Task: estimate the DFT (PBEsol) result for WIr2Co intermetallic (Amm2, #38).
Answer: longitudinal speed of sound in a polycrystal 5.545 km/s, transverse speed of sound in a polycrystal 3.082 km/s and elastic Debye temperature 430.1 K

Task: estimate the DFT (PBEsol) result for LaAu (Pm-3m).
Answer: longitudinal speed of sound in a polycrystal 3.019 km/s, transverse speed of sound in a polycrystal 1.279 km/s and elastic Debye temperature 146.1 K

Task: estimate the PET-OMat-S (machine-learned potential) result for cubic TaAgO3 (on the lattice of KTaO3).
Answer: longitudinal speed of sound in a polycrystal 5.842 km/s, transverse speed of sound in a polycrystal 3.048 km/s and elastic Debye temperature 431.1 K

Q: What does HISS give for TaGe2 (tantalum germanide) (I4/mmm, #139)?
A: The longitudinal speed of sound in a polycrystal is 5.763 km/s, the transverse speed of sound in a polycrystal is 3.652 km/s and the elastic Debye temperature is 476.7 K.

Q: What does PET-OMat-S (machine-learned potential) give for Cr6IrRh intermetallic (Pm-3, #200)?
A: The longitudinal speed of sound in a polycrystal is 5.866 km/s, the transverse speed of sound in a polycrystal is 2.989 km/s and the elastic Debye temperature is 429.7 K.

Task: estimate the SevenNet-l3i5 (machine-learned potential) result for Hf2CrMn intermetallic (Fm-3m, #225).
Answer: longitudinal speed of sound in a polycrystal 3.808 km/s, transverse speed of sound in a polycrystal 1.137 km/s and elastic Debye temperature 151.2 K

Task: estimate the SevenNet-0 (machine-learned potential) result for Be3HgTe4 (beryllium mercury telluride) (P-43m, #215).
Answer: longitudinal speed of sound in a polycrystal 3.546 km/s, transverse speed of sound in a polycrystal 1.732 km/s and elastic Debye temperature 196.7 K

Task: estimate the MACE-MPA-0 (machine-learned potential) result for Zr6AlSnC2 (Fm-3m).
Answer: longitudinal speed of sound in a polycrystal 5.837 km/s, transverse speed of sound in a polycrystal 3.202 km/s and elastic Debye temperature 400.5 K

Q: What does PET-OMAD-S (machine-learned potential) give for YRuZn4 intermetallic (F-43m, #216)?
A: The longitudinal speed of sound in a polycrystal is 4.792 km/s, the transverse speed of sound in a polycrystal is 2.525 km/s and the elastic Debye temperature is 340.5 K.

Q: What does PET-OMat-S (machine-learned potential) give for Ti3Si (titanium silicide) (Pm-3n, #223)?
A: The longitudinal speed of sound in a polycrystal is 6.408 km/s, the transverse speed of sound in a polycrystal is 3.355 km/s and the elastic Debye temperature is 447.8 K.

Task: estimate the DFT (LDA) result for Ba2CdSeO6 (Fm-3m).
Answer: longitudinal speed of sound in a polycrystal 5.795 km/s, transverse speed of sound in a polycrystal 3.287 km/s and elastic Debye temperature 458.0 K

Task: estimate the DFT (PBEsol) result for VRuCoAl intermetallic (P4mm, #99).
Answer: longitudinal speed of sound in a polycrystal 6.811 km/s, transverse speed of sound in a polycrystal 3.710 km/s and elastic Debye temperature 533.0 K